First-principles data

Within r2SCAN, Ba3Rh2In4 (#12) is found to have a reflectivity at 450 nm of 45 %, a reflectivity at 550 nm of 52 %, a reflectivity at 633 nm of 53 % and a reflectivity at 650 nm of 53 %.

Tb2Tl (#59) was studied in r2SCAN, where its reflectivity at 450 nm equals 45 %, its reflectivity at 550 nm equals 48 %, its reflectivity at 633 nm equals 51 % and its reflectivity at 650 nm equals 52 %.

MgHfCuIn (#99) was studied in r2SCAN, where its reflectivity at 450 nm equals 56 %, its reflectivity at 550 nm equals 52 %, its reflectivity at 633 nm equals 52 % and its reflectivity at 650 nm equals 52 %.

Ca2IrC2 (#164) was studied in r2SCAN, where its reflectivity at 450 nm equals 42 %, its reflectivity at 550 nm equals 39 %, its reflectivity at 633 nm equals 35 % and its reflectivity at 650 nm equals 34 %.

Within r2SCAN, Mg4In5Ga (P4/mmm) is found to have a reflectivity at 450 nm of 85 %, a reflectivity at 550 nm of 87 %, a reflectivity at 633 nm of 87 % and a reflectivity at 650 nm of 87 %.

TiGeSi (#15) was studied in r2SCAN, where its reflectivity at 450 nm equals 50 %, its reflectivity at 550 nm equals 50 %, its reflectivity at 633 nm equals 51 % and its reflectivity at 650 nm equals 51 %.

CaLaCuSn (#216) was studied in r2SCAN, where its reflectivity at 450 nm equals 60 %, its reflectivity at 550 nm equals 55 %, its reflectivity at 633 nm equals 46 % and its reflectivity at 650 nm equals 44 %.

HfCu5Au6 (#71) was studied in r2SCAN, where its reflectivity at 450 nm equals 57 %, its reflectivity at 550 nm equals 60 %, its reflectivity at 633 nm equals 63 % and its reflectivity at 650 nm equals 64 %.

Within r2SCAN+rVV10, La5AgTe4 (#71) is found to have a reflectivity at 450 nm of 23 %, a reflectivity at 550 nm of 19 %, a reflectivity at 633 nm of 26 % and a reflectivity at 650 nm of 28 %.

Within r2SCAN+rVV10, EuPo (#225) is found to have a reflectivity at 450 nm of 30 %, a reflectivity at 550 nm of 24 %, a reflectivity at 633 nm of 22 % and a reflectivity at 650 nm of 22 %.

Sr2IrN (#122) was studied in r2SCAN+rVV10, where its reflectivity at 450 nm equals 37 %, its reflectivity at 550 nm equals 43 %, its reflectivity at 633 nm equals 44 % and its reflectivity at 650 nm equals 44 %.

Y4Pd2Zn (R-3m) was studied in r2SCAN, where its reflectivity at 450 nm equals 32 %, its reflectivity at 550 nm equals 49 %, its reflectivity at 633 nm equals 53 % and its reflectivity at 650 nm equals 56 %.

Within r2SCAN, CaYCuSi3 (#69) is found to have a reflectivity at 450 nm of 40 %, a reflectivity at 550 nm of 50 %, a reflectivity at 633 nm of 45 % and a reflectivity at 650 nm of 45 %.

SrPtSn (#189) was studied in r2SCAN, where its reflectivity at 450 nm equals 44 %, its reflectivity at 550 nm equals 55 %, its reflectivity at 633 nm equals 52 % and its reflectivity at 650 nm equals 52 %.

La4Mg3Ni2 (P2/m) was studied in r2SCAN, where its reflectivity at 450 nm equals 52 %, its reflectivity at 550 nm equals 60 %, its reflectivity at 633 nm equals 58 % and its reflectivity at 650 nm equals 58 %.

La2PdPt4Sn3 (#115) was studied in r2SCAN, where its reflectivity at 450 nm equals 41 %, its reflectivity at 550 nm equals 50 %, its reflectivity at 633 nm equals 51 % and its reflectivity at 650 nm equals 51 %.

MgRh2 (#194) was studied in r2SCAN, where its reflectivity at 450 nm equals 63 %, its reflectivity at 550 nm equals 58 %, its reflectivity at 633 nm equals 62 % and its reflectivity at 650 nm equals 63 %.

HoGa3 (P63/mmc) was studied in r2SCAN, where its reflectivity at 450 nm equals 70 %, its reflectivity at 550 nm equals 72 %, its reflectivity at 633 nm equals 73 % and its reflectivity at 650 nm equals 73 %.

Nb6Mo5Rh (#71) was studied in r2SCAN, where its reflectivity at 450 nm equals 56 %, its reflectivity at 550 nm equals 62 %, its reflectivity at 633 nm equals 67 % and its reflectivity at 650 nm equals 68 %.

Within r2SCAN, Zr6IrGa2 (P-62m) is found to have a reflectivity at 450 nm of 53 %, a reflectivity at 550 nm of 51 %, a reflectivity at 633 nm of 53 % and a reflectivity at 650 nm of 53 %.

UNi2Al3 (P6/mmm) was studied in r2SCAN, where its reflectivity at 450 nm equals 46 %, its reflectivity at 550 nm equals 51 %, its reflectivity at 633 nm equals 54 % and its reflectivity at 650 nm equals 53 %.

Within r2SCAN, LaMoRuP2 (#119) is found to have a reflectivity at 450 nm of 48 %, a reflectivity at 550 nm of 46 %, a reflectivity at 633 nm of 46 % and a reflectivity at 650 nm of 46 %.

Within r2SCAN, MgCoZn2 (#139) is found to have a reflectivity at 450 nm of 60 %, a reflectivity at 550 nm of 57 %, a reflectivity at 633 nm of 55 % and a reflectivity at 650 nm of 54 %.

Within r2SCAN, La2IrPd (Amm2) is found to have a reflectivity at 450 nm of 53 %, a reflectivity at 550 nm of 54 %, a reflectivity at 633 nm of 55 % and a reflectivity at 650 nm of 54 %.

Within r2SCAN, Y3Sc2In3 (Immm) is found to have a reflectivity at 450 nm of 54 %, a reflectivity at 550 nm of 55 %, a reflectivity at 633 nm of 55 % and a reflectivity at 650 nm of 55 %.

Within r2SCAN, Pd6CuSn2 (#136) is found to have a reflectivity at 450 nm of 49 %, a reflectivity at 550 nm of 56 %, a reflectivity at 633 nm of 62 % and a reflectivity at 650 nm of 63 %.

Ca2Pt4CuSi3 (#115) was studied in r2SCAN, where its reflectivity at 450 nm equals 46 %, its reflectivity at 550 nm equals 55 %, its reflectivity at 633 nm equals 59 % and its reflectivity at 650 nm equals 60 %.

Within r2SCAN+rVV10, CaLaTe2 (#166) is found to have a reflectivity at 450 nm of 22 %, a reflectivity at 550 nm of 13 %, a reflectivity at 633 nm of 13 % and a reflectivity at 650 nm of 13 %.

Ag2BrF2 (#71) was studied in r2SCAN, where its reflectivity at 450 nm equals 27 %, its reflectivity at 550 nm equals 50 %, its reflectivity at 633 nm equals 56 % and its reflectivity at 650 nm equals 56 %.

Fe2Rh6B (Fm-3m) was studied in r2SCAN, where its reflectivity at 450 nm equals 68 %, its reflectivity at 550 nm equals 71 %, its reflectivity at 633 nm equals 72 % and its reflectivity at 650 nm equals 71 %.

La2ZnO2 (I4/mmm) was studied in r2SCAN, where its reflectivity at 450 nm equals 16 %, its reflectivity at 550 nm equals 23 %, its reflectivity at 633 nm equals 21 % and its reflectivity at 650 nm equals 23 %.

Within r2SCAN, Ti6C2N (P42/mnm) is found to have a reflectivity at 450 nm of 45 %, a reflectivity at 550 nm of 45 %, a reflectivity at 633 nm of 44 % and a reflectivity at 650 nm of 44 %.